Computed values

r2SCAN+rVV10 predicts that TlCl (Cmcm, orthorhombic) has an exfoliation energy per unit area of 20.9 meV/Å^2.